First-principles data

Calculations on the band of the N-H stretch of NH bonded to Hf and Si (one mode per cell) at the reacting site after the step N-H* + N-Hf(NH2)3* → (N)2Hf(NH2)2* + NH3 (earlier: HfCl4 binds at N-H and loses Cl as HCl, then NH3 replaces the grafted group's Cl with NH2, releasing HCl (three times)) on (0001) surface of β-Si₃N₄ bearing 6.0 NH₂ and 6.0 NH per square nanometer (simulation cell of 1.5 nm²) with PBEsol (remark: the product may have lower forms) yield a mean length of the stretching bonds of 1.030 Å.
With rev-vdW-DF2, we obtain for the band of the C-C stretch of CH2 bonded to two C (mixed with the bend of CH bonded to two C and Ru; one mode per cell) at the reacting site after the step Ru(chd)(CO)3 → Ru(chd)(CO)2* + CO (chd = 1,3-cyclohexadiene) on (101) surface of α-cristobalite SiO₂ with 4.9 Q³ silanols/nm² (simulation cell of 1.6 nm²) (remark: the product may have lower forms) a mean length of the stretching bonds of 1.531 Å.
With r2SCAN+rVV10, we obtain for the band of the antisymmetric C-H stretch of CH2 bonded to N and Ru (one mode per cell) at the reacting site after the step NMe2* → MeN=CH2* + H* (earlier: NMe2 is adsorbed alone) on pristine Ru(0001) (simulation cell of 1.0 nm²) (remark: the product may have lower forms) a mean length of the stretching bonds of 1.100 Å and a Cartesian force constant between the bond's two atoms (along the bond) of 27.9 eV/Å².
Calculations on the band of the C-H stretch of CH bonded to two C and Mo (the lower in wavenumber of 2 such; one mode per cell) at the reacting site after the step aniline → NHPh* + H* (aniline dissociates at a bond to H) on bare Mo(110) (1.1 nm² cell) with r2SCAN+rVV10 (remark: the product may have lower forms) yield a mean length of the stretching bonds of 1.097 Å and a Cartesian force constant between the bond's two atoms (along the bond) of 29.2 eV/Å².
Calculations on the band of the antisymmetric N-C stretch of CH3 bonded to N (mixed with the rock of CH3 bonded to N; the lower in wavenumber of 2 such; one mode per cell) at the reacting site after the step N-H* + Hf(NMe2)4 → N-Hf(NMe2)3* + HNMe2 on AlN(101̄0) surface with each top-layer Al capped by one NH₂ and each top-layer N by one H (simulation cell of 0.9 nm²) with PBEsol (remark: the product may have lower forms) yield a mean length of the stretching bonds of 1.448 Å.
Calculations on the band of the symmetric C-H stretch of CH2 bonded to two C (mixed with the symmetric C-H stretch of CH3 bonded to C; one mode per cell) at the reacting site after the step O-H* + Si(nPr)Cl3 → O-Si(nPr)Cl2* + HCl on hydroxylated monoclinic HfO2(-111), with 2.3 terminal OH and 2.3 bridging OH per nm² (1.3 nm² cell) with rev-vdW-DF2 (remark: the product may have lower forms) yield a mean length of the stretching bonds of 1.105 Å.
With rev-vdW-DF2, we obtain for the band of the symmetric C-H stretch of CH3 bonded to C (the higher in wavenumber of 2 such; one mode per cell) at the reacting site before the step ZnEt* → Zn* + Et* (earlier: ZnEt2 dissociates at its bond to Et) on bare Ir(111) (1.0 nm² cell) a mean length of the stretching bonds of 1.105 Å.
Calculations on the band of the symmetric Ge-H stretch of GeH3 bonded to Si (2 modes per cell) at the reacting site after the step Ge2H6(g) → GeH3* + GeH3* (at two neighbouring top atoms (bare Si and bare Si)) on otherwise H-covered Si(111) (1.2 nm² cell) with rev-vdW-DF2 (remark: the product may have lower forms) yield a mean length of the stretching bonds of 1.542 Å.
With PBEsol, we obtain for the band of the antisymmetric C-H stretch of CH3 bonded to C (mixed with the symmetric C-H stretch of CH2 bonded to C and Rh; the 2nd highest in wavenumber of 3 such; one mode per cell) at the reacting site after the step ZnEt2 → ZnEt* + Et* on pristine Rh(111) (simulation cell of 1.0 nm²) (remark: the product may have lower forms) a mean length of the stretching bonds of 1.112 Å.
Calculations on the band of the Al-C stretch of CH3 bonded to Al (one mode per cell) at the reacting site before the step AlMe2* → AlMe* + Me* (earlier: AlMe3 monomer dissociates at its bond to Me) on bare amorphous InGaZnO₄ (simulation cell of 1.2 nm²) with r2SCAN+rVV10 (remark: one small patch, and a learned potential made the glass) yield a mean length of the stretching bonds of 1.998 Å, a Cartesian force constant between the bond's two atoms (along the bond) of 9.4 eV/Å² and a share of the named motion in the band of 77 %.